Crystal	Symmetry	System	Theory	Remark	Result
monoclinic Al3BAs4	Cm	-	SCAN	-	theoretical minimum vertical band gap 1.185 eV
tetragonal CrAgLiO4	I-4	+3.6% axial strain in the [001] direction	RS-DDH	-	theoretical minimum vertical band gap 4.156 eV; median optical transition energy E_med 7.543 eV
rhombohedral Ga2Hf5Ge3	R-3m	-	DFT (PBEsol)	-	average volume per atom 20 Å3/atom
monoclinic Sn2NiCo	P21/m	-	optB88-vdW	-	mean density of states in a window of roughly ±0.2 eV centred on E_F 0.616 states/eV per atom
orthorhombic AlCu3Ti	Cmcm	-	DFT (PBEsol)	-	Debye temperature from elastic constants 421.7 K
NiAs-type TiSb	-	-	hybrid DFT (HSE06)	doubtful	average Fermi velocity 3.177 10⁵ m/s
rhombohedral Zr5Si4	R-3m	-	DFT (PBEsol)	-	average volume per atom 20 Å3/atom
monoclinic SnGe4SiN8	Pm	[100]–[010] shear strain: +3.6%	HSE06@PBE	-	theoretical minimum vertical band gap 3.347 eV